WC run on B2 CoFe (Pm-3m), (110) surface, 12.1 Å film (remark: doubtful: it includes the strain energy of another functional's geometry) finished: surface energy σ = 2.8 J/m²